BiTi8O7 (Cmmm), dilute Co solute
functional: r2SCAN
remark: it replaces Bi
heat of solution at saturation: 0.01 eV
change of volume: -12.2 Å³ per solute atom
solute moment: -1.5 μB

Hg1 Mg3 Te4 (P-43m, no. 215), (110)-oriented surface, MgHgTe2 termination above Mg2Te2, from the bulk band edges
functional: r2SCAN+rVV10
ionization energy: 5.99 eV